Computed values

Task: estimate the PBEsol on rescaled r2SCAN geometries result for a freestanding 1.09 nm (110) film of iridium (space group Fm-3m) (8-atomic-layer slab, ordered N adsorption on the top side at a coverage of 9.5 × 10¹⁴ atoms/cm², conduction along [1-10] at 300 K) (remark: not checked against measurements).
Answer: ballistic conductance per width (Fermi level shifted by -0.2 eV) 20.3 G₀/nm, ballistic conductance per width (Fermi level shifted by -0.1 eV) 19.8 G₀/nm, ballistic conductance per width (Fermi level shifted by +0.1 eV) 20.2 G₀/nm and ballistic conductance per width (Fermi level shifted by +0.2 eV) 19.4 G₀/nm

Q: What does DFT-r2SCAN give for a freestanding 0.66 nm (111) film of elemental rhodium (space group Fm-3m) (3-atomic-layer slab, ordered H adsorption on the top side at a coverage of 8 × 10¹⁴ atoms/cm², conduction along [1-21] at 300 K) (remark: not checked against measurements; magnetic here, unlike the bulk, perhaps spuriously; functionals differ widely on its moments)?
A: The ballistic conductance per width (Fermi level shifted by -0.2 eV) is 15.5 G₀/nm, the ballistic conductance per width (Fermi level shifted by -0.1 eV) is 15.4 G₀/nm, the ballistic conductance per width (Fermi level shifted by +0.1 eV) is 14.8 G₀/nm and the ballistic conductance per width (Fermi level shifted by +0.2 eV) is 14.8 G₀/nm.

Q: What does PBEsol on rescaled r2SCAN geometries give for a freestanding 1.75 nm (0001) film of molybdenum monophosphide (space group P-6m2) (11 atomic layers, Mo-terminated on both sides, T = 300 K, transport along [11-20]) (remark: not checked against measurements)?
A: The ballistic conductance per width is 14.0 G₀/nm, the ballistic conductance per cross-sectional area is 0.624 ×10¹⁵ S/m², the ratio to the bulk's ballistic conductance per area is 0.993 and the ratio to the bulk's conductivity (at the same constant relaxation time) is 0.632.

Q: What does PBEsol on rescaled r2SCAN geometries give for a freestanding 1.12 nm (111) film of ruthenium monoaluminide (space group Pm-3m) (13 atomic layers, Al-terminated on both sides, T = 300 K, transport along [1-21]) (remark: not checked against measurements)?
A: The ballistic conductance per width is 10.7 G₀/nm, the ballistic conductance per cross-sectional area is 0.743 ×10¹⁵ S/m², the ratio to the bulk's ballistic conductance per area is 0.541 and the ratio to the bulk's conductivity (at the same constant relaxation time) is 0.229.